* clean W(110) surface, surface W atom (bonded to 10 W, and to N of the adsorbate; level with the adsorbate-free surface's top heavy atom; one of 2 alike) beside reacted NH2 (split into NH (on W) and H (on W)), adsorbate coverage of 0.88 per nm²: r2SCAN+rVV10 (remark: other products may be lower) shortest bond length W-W 2.68 Å, longest bond length W-W 3.18 Å, bond length W-N (to the adsorbate) 2.07 Å